Calculations on the Ga + Br system (two neutral atoms in free space) (lowest state found, impact parameter b = 0, vs. Ecm) with scalar-relativistic ωB97M-V (remark: not checked against measurements) yield a distance of closest approach (at 1000 eV) of 0.595 Å and a distance of closest approach (at 3000 eV) of 0.4141 Å.

Calculations on the Cu + Bi system (two neutral atoms in free space) (lowest state found, impact parameter b = 0, vs. Ecm) with scalar-relativistic MP2 (remark: not checked against measurements; lacks spin-orbit coupling, which matters here) yield a distance of closest approach (at 1 eV) of 1.908 Å, a distance of closest approach (at 3 eV) of 1.808 Å, a distance of closest approach (at 10 eV) of 1.624 Å, a distance of closest approach (at 30 eV) of 1.408 Å and a distance of closest approach (at 100 eV) of 1.149 Å.

Calculations on the Br + Zr system (two neutral atoms in free space) (lowest state found, impact parameter b = 0, vs. Ecm) with scalar-relativistic PBE0 (remark: not checked against measurements) yield a distance of closest approach (at 1000 eV) of 0.627 Å and a distance of closest approach (at 3000 eV) of 0.4492 Å.

Calculations on the B + Ni system (two neutral atoms in free space) (lowest state found, impact parameter b = 0, vs. Ecm) with scalar-relativistic MP2 (remark: not checked against measurements; far from CCSD(T), as second order isn't enough) yield a distance of closest approach (at 1 eV) of 1.198 Å, a distance of closest approach (at 3 eV) of 1.139 Å and a distance of closest approach (at 10 eV) of 1.022 Å.

With scalar-relativistic PBE0, we obtain for the Tc + Ta system (two neutral atoms in free space) (lowest state found, impact parameter b = 0, vs. Ecm) (remark: not checked against measurements) a distance of closest approach (at 300 eV) of 0.933 Å, a distance of closest approach (at 1000 eV) of 0.709 Å and a distance of closest approach (at 3000 eV) of 0.523 Å.

Calculations on the Ba + W system (two neutral atoms in free space) (lowest state found, impact parameter b = 0, vs. Ecm) with scalar-relativistic Hartree-Fock (remark: not checked against measurements) yield a distance of closest approach (at 300 eV) of 1.022 Å, a distance of closest approach (at 1000 eV) of 0.761 Å and a distance of closest approach (at 3000 eV) of 0.560 Å.

Calculations on the Sr + Ir system (two neutral atoms in free space) (lowest state found, impact parameter b = 0, vs. Ecm) with scalar-relativistic LDA (remark: not checked against measurements) yield a distance of closest approach (at 300 eV) of 0.943 Å, a distance of closest approach (at 1000 eV) of 0.706 Å and a distance of closest approach (at 3000 eV) of 0.518 Å.

Calculations on the Ne + Ta system (two neutral atoms in free space) (lowest state found, impact parameter b = 0, vs. Ecm) with scalar-relativistic Hartree-Fock (remark: not checked against measurements; lacks spin-orbit coupling, which matters here) yield a distance of closest approach (at 1 eV) of 2.123 Å, a distance of closest approach (at 3 eV) of 1.792 Å, a distance of closest approach (at 10 eV) of 1.493 Å, a distance of closest approach (at 30 eV) of 1.232 Å, a distance of closest approach (at 100 eV) of 0.944 Å and a distance of closest approach (at 300 eV) of 0.717 Å.